Simulation summary

We ran r2SCAN+U on rhombohedral Sr<sub>5</sub>Cr<sub>5</sub>O<sub>14</sub> (R-3m) and found that its ρλ along the worst axis is 162 ×10⁻¹⁶ Ω m² and its transport spin polarization is 100 %. When Ti2PdAl (P4/mmm) is calculated with r²SCAN, the ρλ along the worst axis is 20.8 ×10⁻¹⁶ Ω m². We ran r²SCAN on Sc2Ni2Si (C2/c) and found that its ρλ along the worst axis is 27.9 ×10⁻¹⁶ Ω m². When YCuGa4 (Cmcm) is calculated with r²SCAN, the ρλ along the worst axis is 20.2 ×10⁻¹⁶ Ω m². When tetragonal TiNbRhAu (P4mm) is calculated with r²SCAN, the ρλ along the worst axis is 11.0 ×10⁻¹⁶ Ω m² and the transport spin polarization is 3 %. When orthorhombic Ca<sub>2</sub>Pt<sub>3</sub>Si<sub>5</sub> (Ibam) is calculated with r²SCAN, the ρλ along the worst axis is 28.2 ×10⁻¹⁶ Ω m². When hexagonal Ti<sub>3</sub>Ni<sub>2</sub>In<sub>3</sub> (P-62m) is calculated with r²SCAN, the ρλ along the worst axis is 35.8 ×10⁻¹⁶ Ω m² and the transport spin polarization is -32 %. We ran r²SCAN on tetragonal AgCuAsS<sub>4</sub> (I-4) and found that its ρλ along the worst axis is 58.0 ×10⁻¹⁶ Ω m² and its transport spin polarization is -63 %. When tetragonal La<sub>2</sub>Pd<sub>3</sub>PtSi<sub>4</sub> (P-4m2) is calculated with r²SCAN, the ρλ along the worst axis is 32.6 ×10⁻¹⁶ Ω m². When monoclinic LaFeZn<sub>11</sub> (C2/m) is calculated with r²SCAN, the ρλ along the worst axis is 36.1 ×10⁻¹⁶ Ω m². When tetragonal CaCu<sub>2</sub>Si<sub>2</sub> (P4/nmm) is calculated with r²SCAN, the ρλ along the worst axis is 14.8 ×10⁻¹⁶ Ω m². We ran r²SCAN on Sr2Pt3Ga5 (Ibam) and found that its ρλ along the worst axis is 38.9 ×10⁻¹⁶ Ω m². When Mg2TiPd8 (C2/m) is calculated with r²SCAN, the ρλ along the worst axis is 24.9 ×10⁻¹⁶ Ω m². When orthorhombic La<sub>3</sub>Ni<sub>2</sub>Ga<sub>2</sub> (Pbcm) is calculated with r²SCAN, the ρλ along the worst axis is 50.1 ×10⁻¹⁶ Ω m². We ran r²SCAN on monoclinic La<sub>4</sub>PtAu (P2<sub>1</sub>/m) and found that its ρλ along the worst axis is 31.6 ×10⁻¹⁶ Ω m². We ran r²SCAN on CaNi3B2 (P6422) and found that its ρλ along the worst axis is 56.1 ×10⁻¹⁶ Ω m².